At the level of a collision-limit estimate on ωB97M-V//PBE0-D3(BJ), the gas-phase reaction Ru(CO)4 → Ru(CO)3 + CO (remark: not checked against measurements) shows a log10 of an upper bound on the high-pressure rate constant in s⁻¹ (200 °C) of 0.7.

At the level of a collision-limit estimate on CCSD(T)//PBE0-D3(BJ), the gas-phase reaction LaCp2(iPr) → LaCp2 + iPr (remark: not checked against measurements; a large T1 diagnostic) shows a log10 of an upper bound on the high-pressure rate constant in s⁻¹ (200 °C) of -6.2, a log10 of an upper bound on the high-pressure rate constant in s⁻¹ (300 °C) of -1.5 and a log10 of an upper bound on the high-pressure rate constant in s⁻¹ (400 °C) of 1.9.

According to a collision-limit estimate on PBE0-D3(BJ), the gas-phase reaction [Sr(OEt)2]2 → 2 Sr(OEt)2 (remark: not checked against measurements) has a log10 of an upper bound on the high-pressure rate constant in s⁻¹ (200 °C) of -6.1, a log10 of an upper bound on the high-pressure rate constant in s⁻¹ (300 °C) of -1.5 and a log10 of an upper bound on the high-pressure rate constant in s⁻¹ (400 °C) of 1.7.

At the level of a collision-limit estimate on CCSD(T)//PBE0-D3(BJ), the gas-phase reaction Mg(allyl)2 → Mg(allyl) + allyl (remark: not checked against measurements; the program warned about an electronic state) shows a log10 of an upper bound on the high-pressure rate constant in s⁻¹ (300 °C) of -0.6.

According to a collision-limit estimate on r²SCAN-D4//PBE0-D3(BJ), the gas-phase reaction Ir(C5Me5)(C2H4)2 → Ir(C2H4)2 + C5Me5 (remark: not checked against measurements) has a log10 of an upper bound on the high-pressure rate constant in s⁻¹ (200 °C) of -16.1, a log10 of an upper bound on the high-pressure rate constant in s⁻¹ (300 °C) of -9.8 and a log10 of an upper bound on the high-pressure rate constant in s⁻¹ (400 °C) of -5.3.

At the level of a collision-limit estimate on PBE0-D3(BJ), the gas-phase reaction ZrCl3(OSiH3) → ZrCl2(OSiH3) + Cl (remark: not checked against measurements) shows a log10 of an upper bound on the high-pressure rate constant in s⁻¹ (200 °C) of -35.7, a log10 of an upper bound on the high-pressure rate constant in s⁻¹ (300 °C) of -26.4 and a log10 of an upper bound on the high-pressure rate constant in s⁻¹ (400 °C) of -19.9.

At the level of a collision-limit estimate on r²SCAN-D4//PBE0-D3(BJ), the gas-phase reaction [RhCl(CO)2]2 → 2 RhCl(CO)2 (remark: not checked against measurements) shows a log10 of an upper bound on the high-pressure rate constant in s⁻¹ (200 °C) of -6.7, a log10 of an upper bound on the high-pressure rate constant in s⁻¹ (300 °C) of -2.0 and a log10 of an upper bound on the high-pressure rate constant in s⁻¹ (400 °C) of 1.3.

According to a collision-limit estimate on CCSD(T)//PBE0-D3(BJ), the gas-phase reaction La(OAc)3 → La(OAc)2 + OAc (remark: not checked against measurements; the program warned about an electronic state) has a log10 of an upper bound on the high-pressure rate constant in s⁻¹ (200 °C) of -45.1, a log10 of an upper bound on the high-pressure rate constant in s⁻¹ (300 °C) of -33.8 and a log10 of an upper bound on the high-pressure rate constant in s⁻¹ (400 °C) of -25.8.

According to a collision-limit estimate on ωB97M-V//PBE0-D3(BJ), the gas-phase reaction LaCp2(SiH3) → LaCp2 + SiH3 (remark: not checked against measurements) has a log10 of an upper bound on the high-pressure rate constant in s⁻¹ (200 °C) of -10.7, a log10 of an upper bound on the high-pressure rate constant in s⁻¹ (300 °C) of -5.6 and a log10 of an upper bound on the high-pressure rate constant in s⁻¹ (400 °C) of -2.1.

According to a collision-limit estimate on ωB97M-V//PBE0-D3(BJ), the gas-phase reaction W(PF3)3 → W(PF3)2 + PF3 (remark: not checked against measurements) has a log10 of an upper bound on the high-pressure rate constant in s⁻¹ (200 °C) of -8.2, a log10 of an upper bound on the high-pressure rate constant in s⁻¹ (300 °C) of -3.1 and a log10 of an upper bound on the high-pressure rate constant in s⁻¹ (400 °C) of 0.4.

According to a collision-limit estimate on r²SCAN-D4//PBE0-D3(BJ), the gas-phase reaction RhCp(CO)(NCMe) → RhCp(NCMe) + CO (NCMe: acetonitrile) (remark: not checked against measurements) has a log10 of an upper bound on the high-pressure rate constant in s⁻¹ (300 °C) of -2.8 and a log10 of an upper bound on the high-pressure rate constant in s⁻¹ (400 °C) of 0.4.

According to a collision-limit estimate on CCSD(T)//PBE0-D3(BJ), the gas-phase reaction LaCp2Et → LaCp2 + Et (remark: not checked against measurements; a large T1 diagnostic) has a log10 of an upper bound on the high-pressure rate constant in s⁻¹ (200 °C) of -9.8, a log10 of an upper bound on the high-pressure rate constant in s⁻¹ (300 °C) of -4.7 and a log10 of an upper bound on the high-pressure rate constant in s⁻¹ (400 °C) of -1.2.

At the level of a collision-limit estimate on ωB97M-V//PBE0-D3(BJ), the gas-phase reaction [Mg(Me-amd)2]2 → 2 Mg(Me-amd)2 (Me-amd: N,N'-dimethylacetamidinato) (remark: not checked against measurements) shows a log10 of an upper bound on the high-pressure rate constant in s⁻¹ (200 °C) of 4.6, a log10 of an upper bound on the high-pressure rate constant in s⁻¹ (300 °C) of 7.2 and a log10 of an upper bound on the high-pressure rate constant in s⁻¹ (400 °C) of 9.0.

At the level of a collision-limit estimate on CCSD(T)//PBE0-D3(BJ), the gas-phase reaction VCl3(NEt2) → VCl3 + NEt2 (remark: not checked against measurements; the program warned about an electronic state) shows a log10 of an upper bound on the high-pressure rate constant in s⁻¹ (200 °C) of -13.3, a log10 of an upper bound on the high-pressure rate constant in s⁻¹ (300 °C) of -7.6 and a log10 of an upper bound on the high-pressure rate constant in s⁻¹ (400 °C) of -3.6.